Task: estimate the r2SCAN+rVV10//rev-vdW-DF2 result for the reaction AlCl* → Al* + Cl* on Al-terminated θ-CuAl2(001) (remark: the same calculation in rev-vdW-DF2 missed its lab check).
Answer: transition-state energy relative to the adsorbed reactant 0.22 eV and TS energy vs. gas-phase reactant -1.77 eV

Task: estimate the LDA on PBEsol geometries result for randomly placed interstitial O atoms in IrSi (space group Pnma) (12.0 per 100 lattice sites) (remark: a cell changed shape, which a film might not allow).
Answer: N(EF) 0.26 states/(eV atom)